Simulation summary

* InGaZnO4:Zr (R3m) at a doping concentration of 4.9×10²⁰ cm⁻³ (4% of Zn replaced), gallium and zinc occupying different crystal layers, neutral dopant superlattice, r2SCAN cell parameters of the undoped host, SOC excluded: TASK on r2SCAN geometries (remark: not checked against measurements) E_F − E_C (undoped host with the same number of electrons in jellium) 1.061 eV
* R3m InGaZnO4 with 11.1% of the Zn atoms replaced by V (1.4×10²¹ cm⁻³), gallium and zinc occupying different crystal layers, neutral dopant superlattice, r2SCAN cell parameters of the undoped host, SOC excluded: r2SCAN meta-GGA (remark: not checked against measurements) E_F − E_C 1.300 eV
* heavily doped ZnTe (F-43m) with 3.12% substitution of Zn by Al ([Al] = 5.6×10²⁰ cm⁻³), periodically arranged neutral impurities, cell dimensions from r2SCAN+rVV10 for the undoped crystal, no spin-orbit interaction: HSE06 on r2SCAN geometries (remark: not checked against measurements) Fermi energy measured from the bottom of the conduction band for rigid filling of the undoped host bands with as many electrons 0.616 eV, DOS(E_F) of the pristine host under equivalent rigid-band electron doping 3.4e+21 per eV per cm³
* InGaZnO4:Si (R3m) at a doping concentration of 4.9×10²⁰ cm⁻³ (4% of Zn replaced), periodically doped crystal, Ga and Zn segregated by layer, neutral dopants in a C_s configuration, cell held at the pristine r2SCAN size and shape, no spin-orbit interaction: r2SCAN meta-GGA (remark: not checked against measurements) E_F − E_C 1.122 eV